DFT results

Calculations on GaLaSTe (space group Pm) with r²SCAN yield a ⟨d_NN⟩ for S of 2.644 angstrom.
With r²SCAN, we obtain for Ba2SiTeS3 (space group Cc) a ⟨d_NN⟩ for S of 2.129 angstrom and a ⟨d_NN⟩ for Te of 2.532 angstrom.
With r²SCAN, we obtain for CoGaMo4S3Se5 (space group Cm) a ⟨d_NN⟩ for S of 2.266 angstrom and a ⟨d_NN⟩ for Se of 2.306 angstrom.
Calculations on CdCs2GeOS3 (space group P1) with HSE yield a ⟨d_NN⟩ for S of 2.233 angstrom.
Calculations on K2S2Se2SrZn2 (space group Cm) with HSE yield a ⟨d_NN⟩ for S of 2.363 angstrom and a ⟨d_NN⟩ for Se of 2.472 angstrom.
Calculations on Ca2O2S2Sn (space group Pbam) with HSE yield a ⟨d_NN⟩ for S of 2.433 angstrom.
Calculations on BaS6Ta2 (space group C2/m) with HSE yield a ⟨d_NN⟩ for S of 2.334 angstrom.
Calculations on Bi2HfOS5Sr (space group P1) with r²SCAN yield a ⟨d_NN⟩ for S of 2.557 angstrom.
Calculations on Bi2Sb6Te9S3 (space group Pm) with GGA-PBEsol yield a ⟨d_NN⟩ for S of 2.588 angstrom and a ⟨d_NN⟩ for Te of 2.940 angstrom.
Calculations on BaOS2 (space group Aea2) with HSE yield a ⟨d_NN⟩ for S of 1.709 angstrom.
With rev-vdW-DF2, we obtain for S3Sb2Si2Te3 (space group P1) a ⟨d_NN⟩ for S of 2.168 angstrom.
With r²SCAN, we obtain for Ba2S3SeV (space group P21) a ⟨d_NN⟩ for S of 2.206 angstrom and a ⟨d_NN⟩ for Se of 2.331 angstrom.
Calculations on La4S5Se3 (space group P1) with HSE yield a ⟨d_NN⟩ for S of 2.655 angstrom.
Calculations on Nb2Sn2Te5SSe2 (space group Cm) with r²SCAN+D3(BJ) yield a ⟨d_NN⟩ for S of 2.356 angstrom and a ⟨d_NN⟩ for Te of 2.802 angstrom.
Calculations on Ga2S11SeY6 (space group Cm) with HSE yield a ⟨d_NN⟩ for S of 2.426 angstrom and a ⟨d_NN⟩ for Se of 2.371 angstrom.
With GGA-PBEsol, we obtain for Li4S5SeSi2 (space group Cm) a ⟨d_NN⟩ for S of 2.104 angstrom and a ⟨d_NN⟩ for Se of 2.323 angstrom.